First-principles data

## AlN, Mg_Al–Zr_Al center, charge -1, spin 1/2, about Cs symmetry, nucleus: Al with 4 N at 1.84 to 1.90 Å, 3.25 Å from the atom with the most spin, mean of 2 alike
PBEsol on HSE06 geometries results
quadrupole coupling eQVzz/h of ²⁷Al: 2.78 MHz
net spin on the atom (in its Voronoi cell): 0.009 electrons

## corundum (Al2O3), Ga_Al–N_O center, charge +2, spin 1/2, about C1 symmetry, nucleus: Al with 6 O at 1.84 to 2.04 Å, 2.88 Å from the atom with the most spin
DD-PBE0 on HSE06 geometries results
quadrupole coupling eQVzz/h of ²⁷Al: 6.37 MHz
net spin on the atom (in its Voronoi cell): 0.008 electrons

## ordered Hf0.5Zr0.5O2 (Pc), Al_Zr–F_O center, polar orthorhombic phase, Hf and Zr in alternate (001) planes, charge +1, spin 1/2, on the O site with 2 Hf and 1 Zr at a mean 2.11 Å, about C1 symmetry, nucleus: Al with 5 O at 1.87 to 1.97 Å, part of the defect, 1.89 Å from the atom with the most spin
PBEsol on HSE06 geometries results
remark: a lower, rearranged state exists
quadrupole coupling eQVzz/h of ²⁷Al: 10.6 MHz
net spin on the atom (in its Voronoi cell): -0.008 electrons

## MgO, Al_Mg–B_Mg center, charge +1, spin 1/2, about Cs symmetry, nucleus: Al with 6 O at 1.91 to 2.07 Å, part of the defect, 3.5 Å from the atom with the most spin
r2SCAN on HSE06 geometries results
remark: the sign means little, as η is near 1
quadrupole coupling eQVzz/h of ²⁷Al: -2.17 MHz

## β-Si3N4 (P63/m), Al on Si's site next to Mg on Si's site, charge 0, spin 1/2, about C1 symmetry, nucleus: Al with 4 N at 1.79 to 1.96 Å, part of the defect, 4.65 Å from the atom with the most spin
r2SCAN on HSE06 geometries results
quadrupole coupling eQVzz/h of ²⁷Al: 9.93 MHz
net spin on the atom (in its Voronoi cell): -0.001 electrons